Computed values

A substitutional Ni impurity at the Ti site in tetragonal strontium titanate in I4/mcm, No. 140 (charge -2, spin 1, about C4h symmetry, nucleus: Ni with 6 O at 2.04 Å, part of the defect and with the most spin) was studied in hybrid DFT (HSE06) (remark: not checked against measurements; some of the distortion may be the host's own), where its ⁶¹Ni quadrupole coupling constant equals -0.02 MHz.
Within hybrid DFT (HSE06), a substitutional Ni impurity at the La site in A-type lanthanum oxide (charge 0, spin 3/2, about C3v symmetry, nucleus: Ni with 4 O at 1.86 to 1.94 Å, part of the defect and with the most spin) (remark: not checked against measurements) is found to have a ⁶¹Ni quadrupole coupling constant of -39.4 MHz and an EFG asymmetry parameter η of 0.00.
Within hybrid DFT (HSE06), a substitutional Ni impurity at the Al site in α-alumina (charge 0, spin 1/2, about C1 symmetry, nucleus: Ni with 6 O at 1.87 to 2.01 Å, part of the defect and with the most spin) (remark: not checked against measurements) is found to have a ⁶¹Ni quadrupole coupling constant of 57.7 MHz and an EFG asymmetry parameter η of 0.33.